Compound & Symmetry & System & Functional & Remark & Formation energy from the elements [eV/atom] \\
\hline
rhombohedral Ca$_2$LaAg$_2$Al$_7$ & R$\bar{3}$m & - & SevenNet-0 (machine-learned potential) & - & -0.39 \\
monoclinic Ga$_4$Al$_2$P$_3$As$_3$ & Pm & - & PBEsol & - & -0.40 \\
rhombohedral MoWB$_4$ & R$\bar{3}$m & ordering with R$\bar{3}$m symmetry, 14% of pairs unlike & LAK & doubtful: it includes the strain energy of another functional's geometry & -0.36 \\
Hf5WCo4 & P4/mmm & - & MS-PBEl & doubtful: it includes the strain energy of another functional's geometry & -0.38 \\
tetragonal Pt$_2$Ni$_2$AgRu$_3$ & I4mm & - & SevenNet-0 (machine-learned potential) & - & 0.28 \\
orthorhombic Hf$_3$NbCN$_3$ & Amm2 & - & LDA & doubtful: it includes the strain energy of another functional's geometry & -1.75 \\
monoclinic Sc$_4$SiGeS$_2$ & P2/m & - & PBEsol & - & -1.39 \\
monoclinic Si$_2$SnGe & C2/m & - & LAK & doubtful: it includes the strain energy of another functional's geometry & 0.82 \\
rhombohedral CdGaSbSe & R3m & - & PET-OMat-S (machine-learned potential) & - & -0.37 \\
rhombohedral V$_3$Cr$_2$C$_2$N$_3$ & R3m & - & r2SCAN & - & -0.75 \\
RuNiCo4 & C2/m & - & SevenNet-l3i5 (machine-learned potential) & - & 0.31 \\
orthorhombic KMg$_3$CdP$_3$ & Pmm2 & - & PET-OMat-S (machine-learned potential) & - & -0.54 \\
monoclinic Ti$_2$Ta$_3$Si$_4$ & P2$_1$/c & - & r2SCAN & - & -0.69 \\
rhombohedral Ba$_3$ZnO$_4$ & R$\bar{3}$c & - & r2SCAN & - & -2.55 \\
cubic V$_3$InN & Pm$\bar{3}$m & - & LDA & doubtful: it includes the strain energy of another functional's geometry & -0.64 \\
trigonal LiGeBiTe$_3$ & P3m1 & - & MACE-MPA-0 (machine-learned potential) & - & -0.40 \\
tetragonal LaPd$_4$Al$_2$ & I4/mmm & - & r2SCAN & - & -0.88 \\
CaTiPt6 & P4/mmm & - & PET-MAD-S 1.6 (machine-learned potential) & - & -0.83 \\
monoclinic La$_3$Al$_4$Ge$_2$ & C2/m & - & LDA & - & -0.67 \\
rhombohedral SrIn$_2$CdCl$_6$ & R3 & - & PBEsol & - & -1.37 \\
tetragonal CdMgSTe & I$\bar{4}$m2 & - & PET-OMAD-S (machine-learned potential) & - & -0.71 \\
MgAg2SiSSe3 & Cm & - & HSE06 & - & -0.66 \\
cubic Hf$_4$NiPd$_7$Al$_4$ & P$\bar{4}$3m & - & r2SCAN & - & -0.81 \\
rhombohedral Rb$_3$K$_2$AgSb$_2$ & R$\bar{3}$m & - & LDA & doubtful: it includes the strain energy of another functional's geometry & -0.47 \\